Formula & Symmetry & Case & Method & Result \\
\hline
Pd5Au7 & - & film, in (100) orientation,, ~13 Å thick ({10-12} of the parent hexagonal lattice), outermost Au replaced by Ni & HSE06 & density of states within about 0.2 eV of the Fermi level 0.303 states/eV per atom; spin polarisation near the Fermi level -5.94 %; largest spin moment on one atom 1.037 μB \\
H2Ti6O13 & C2/m & neutral Ti vacancy (site 3 of 3), 42-atom cell & MS1 & net spin moment of the cell 2 μB; largest spin moment on one atom 0.623 μB \\